DFT results

Task: estimate the HSE06 hybrid DFT result for a substitutional antimony atom next to a nitrogen interstitial defect in silicon-I (charge +1, spin 1/2, about Cs symmetry, nucleus: Si with 4 Si at 2.36 to 2.37 Å, 9.54 Å from the atom with the most spin) (remark: sensitive to the k-mesh; the isotropic part lacks core polarization).
Answer: weakest principal silicon-29 hyperfine coupling -8.46 MHz, ²⁹Si hyperfine parameter A2 (principal values ordered by magnitude) -8.92 MHz and largest-magnitude principal value of the ²⁹Si hyperfine tensor -12.2 MHz